Task: estimate the r2SCAN+rVV10 shifted to the HSE06 gap result for monoclinic ThCu₂Tl₂Te₄ (C2/m).
Answer: long-wavelength limit of the optical refractive index n∞ 3.27, electronic contribution to the dielectric constant 10.7, refractive index n (λ = 589 nm) 4.16, long-wavelength birefringence 0.068, refractive-index anisotropy at 589 nm 0.244 and photon energy hν at the 1 per micron onset of direct absorption 1.53 eV

Q: What does r2SCAN shifted to the HSE06 gap give for MgO (P3m1)?
A: The long-wavelength limit of the optical refractive index n∞ is 1.64, the electronic contribution to the dielectric constant is 2.67, the refractive index n (λ = 589 nm) is 1.66, the long-wavelength birefringence is 0.008, the refractive-index anisotropy at 589 nm is 0.009 and the Abbe number is 44.
Experiment gives MgO (periclase, Fm-3m) a refractive index of 1.735 (at 589 nm). Experiment gives MgO (rocksalt, Fm-3m) an electronic permittivity of 2.94.

Q: What does r2SCAN shifted to the HSE06 gap give for graţianite (MnBi₂S₄)?
A: The long-wavelength limit of the optical refractive index n∞ is 3.10, the electronic contribution to the dielectric constant is 9.62, the refractive index n (λ = 589 nm) is 3.58, the long-wavelength birefringence is 0.220, the refractive-index anisotropy at 589 nm is 0.259 and the photon energy hν at the 1 per micron onset of direct absorption is 2.32 eV.

Q: What does r2SCAN shifted to the HSE06 gap give for monoclinic OsBi₃O₇ (P2₁)?
A: The long-wavelength limit of the optical refractive index n∞ is 2.81, the electronic contribution to the dielectric constant is 7.90, the refractive index n (λ = 589 nm) is 4.09, the long-wavelength birefringence is 0.267, the refractive-index anisotropy at 589 nm is 1.532 and the photon energy hν at the 1 per micron onset of direct absorption is 1.91 eV.

Task: estimate the r2SCAN+rVV10 shifted to the HSE06 gap result for Zr2AtCl5 (Amm2).
Answer: long-wavelength limit of the optical refractive index n∞ 3.20, electronic contribution to the dielectric constant 10.3, long-wavelength birefringence 2.829, refractive-index anisotropy at 589 nm 1.590, photon energy hν at the 1 per micron onset of direct absorption 0.92 eV and computed offset of the absorption onset above the band gap 0.09 eV

Task: estimate the r2SCAN shifted to the HSE06 gap result for monoclinic AuYO₃ (P2₁/m).
Answer: long-wavelength limit of the optical refractive index n∞ 2.31, electronic contribution to the dielectric constant 5.34, refractive index n (λ = 589 nm) 2.41, long-wavelength birefringence 0.337, refractive-index anisotropy at 589 nm 0.380 and Abbe number 16

Task: estimate the r2SCAN+rVV10 shifted to the HSE06 gap result for monoclinic LiK₂Te₂ (C2/m).
Answer: long-wavelength limit of the optical refractive index n∞ 2.21, electronic contribution to the dielectric constant 4.87, refractive index n (λ = 589 nm) 2.65, long-wavelength birefringence 0.548, refractive-index anisotropy at 589 nm 1.343 and photon energy hν at the 1 per micron onset of direct absorption 2.24 eV

Q: What does r2SCAN shifted to the HSE06 gap give for cubic NpInK₂O₆ (Fm-3m)?
A: The long-wavelength limit of the optical refractive index n∞ is 2.08, the electronic contribution to the dielectric constant is 4.32, the refractive index n (λ = 589 nm) is 2.16, the Abbe number is 16, the photon energy hν at the 1 per micron onset of direct absorption is 3.79 eV and the computed offset of the absorption onset above the band gap is 0.92 eV.

Q: What does r2SCAN shifted to the HSE06 gap + SOC give for tetragonal BiSrCs (P4/nmm)?
A: The long-wavelength limit of the optical refractive index n∞ is 2.62, the electronic contribution to the dielectric constant is 6.88, the refractive index n (λ = 589 nm) is 3.28, the long-wavelength birefringence is 0.006, the refractive-index anisotropy at 589 nm is 0.067 and the photon energy hν at the 1 per micron onset of direct absorption is 1.44 eV.

Task: estimate the r2SCAN shifted to the HSE06 gap result for rhombohedral Np₃Sr₂BaN₈ (R3m).
Answer: long-wavelength limit of the optical refractive index n∞ 2.72, electronic contribution to the dielectric constant 7.39, refractive index n (λ = 589 nm) 3.13, long-wavelength birefringence 0.518, refractive-index anisotropy at 589 nm 0.861 and photon energy hν at the 1 per micron onset of direct absorption 2.14 eV

Task: estimate the r2SCAN+U shifted to the HSE06 gap result for monoclinic KCe(SO₄)₂·H₂O (P2₁/c).
Answer: long-wavelength limit of the optical refractive index n∞ 1.56, electronic contribution to the dielectric constant 2.43, refractive index n (λ = 589 nm) 1.57, long-wavelength birefringence 0.029, refractive-index anisotropy at 589 nm 0.030 and Abbe number 90
In experiments on it, the refractive index is 1.606 (single crystal, at 591 nm, greatest principal value, 298 K).

Q: What does r2SCAN shifted to the HSE06 gap give for orthorhombic Pu₃CsF₉ (Amm2)?
A: The long-wavelength limit of the optical refractive index n∞ is 1.74, the electronic contribution to the dielectric constant is 3.03, the long-wavelength birefringence is 0.203, the refractive-index anisotropy at 589 nm is 1.182, the photon energy hν at the 1 per micron onset of direct absorption is 1.70 eV and the computed offset of the absorption onset above the band gap is 0.54 eV.